Calculated properties

Task: estimate the RPBE result for Zr substituting for Ni at the Σ5 (210)[001] symmetric tilt grain boundary in CsCl-type NiAl (one Zr atom per 0.37 nm² of GB area, tension normal to the GB at 0 K, lateral lattice parameters fixed, 88-site bicrystal, minimum width 5.7 Å, GB spacing 14 Å) (remark: not checked against measurements).
Answer: last normal stress before it first gives way 8.1 GPa